When Fe9Ge (C2/m, no. 12) is calculated with DFT-r2SCAN, the average volume per atom is 11.8 Å^3/atom.
We ran MS-PBEl on L12 FePd3 (Pm-3m) (at 10 GPa) and found that its average volume per atom is 13.6 Å^3/atom.